{"compound": "theta-aluminum oxide", "system": "defect pair of a fluorine-for-oxygen substitution and hydrogen in an interstitial position, defect charge -1, S = 1/2, O position (3 × Al, d_avg = 1.83 Å), ~C1 point symmetry", "method": "PBEsol on HSE06 geometries", "remark": "this charge is never the stable one", "net spin on all the Al atoms [electrons]": 0.55, "net spin on all the F atoms [electrons]": 0.06, "net spin on all the H atoms [electrons]": 0.03, "net spin on all the O atoms [electrons]": 0.36}
{"compound": "m-hafnia", "system": "defect pair of an aluminum-for-hafnium substitution and copper in an interstitial position, q = -1, S = 1/2, approximately C1 symmetry", "method": "DD-PBE0 on HSE06 geometries", "remark": "this charge is never the stable one", "net spin on all the Al atoms [electrons]": 0.00, "net spin on all the Cu atoms [electrons]": 0.26, "net spin on all the Hf atoms [electrons]": 0.38, "net spin on all the O atoms [electrons]": 0.37}
{"compound": "wurtzite aluminum nitride", "system": "defect pair of an oxygen-for-nitrogen substitution and a zinc-for-aluminum substitution, charge state +1, total spin 1/2, point group approx. Cs", "method": "PBEsol on HSE06 geometries", "net spin on all the Al atoms [electrons]": 0.02, "net spin on all the N atoms [electrons]": 0.91, "net spin on all the O atoms [electrons]": 0.00, "net spin on all the Zn atoms [electrons]": 0.06}
{"compound": "C", "space_group": "Fd-3m", "system": "Al on C's site next to interstitial C, charge 0, spin 1/2, about C1 symmetry", "method": "HSE06 hybrid DFT", "net spin on all the Al atoms [electrons]": 0.00, "net spin on all the C atoms [electrons]": 1.00}